| Crystal | Symmetry | System | Method | Remark | Result |
|---|---|---|---|---|---|
| Cu₃Zn | Pmmm, orthorhombic | - | GGA-PBEsol | - | mean density of states in a window of roughly ±0.2 eV centred on EF 0.307 states/eV per atom; ⟨vF⟩ 9.316 10⁵ m/s |
| Ni3Hg2Ga | P4/mmm | +1.5% uniaxial strain along [110] | GGA-PBEsol | - | mean density of states in a window of roughly ±0.2 eV centred on EF 0.578 states/eV per atom |
| BaHgPb | C2/m, monoclinic | (001) plane strained biaxially by +1.5% | GGA-PBE | - | mean density of states in a window of roughly ±0.2 eV centred on EF 0.287 states/eV per atom; E_strain 2.779 meV per atom; direction-averaged in-plane stress σip (positive for tension) 0.822 GPa |
| La2NP | R-3m | +0.5% biaxial strain in the (0001) plane | GGA-PBE | doubtful | mean density of states in a window of roughly ±0.2 eV centred on EF 0.096 states/eV per atom |
| Ir₇Pt | Cmmm, orthorhombic | - | rSCAN | - | mean density of states in a window of roughly ±0.2 eV centred on EF 0.975 states/eV per atom |
| MoSi2-type CuHf₂ | - | - | GGA-PBE | - | mean density of states in a window of roughly ±0.2 eV centred on EF 0.512 states/eV per atom; ⟨vF⟩ 3.840 10⁵ m/s |
| CoAl2B6 | R-3m | - | GGA-PBE | not the ground state | mean density of states in a window of roughly ±0.2 eV centred on EF 0.338 states/eV per atom; spin polarisation of the electronic states near the Fermi level -45.99 %; maximum local spin moment 1.492 μB |
| BiCuF₄ | Cmmm, orthorhombic | at 12 GPa | GGA-PBE | doubtful | mean density of states in a window of roughly ±0.2 eV centred on EF 0.353 states/eV per atom |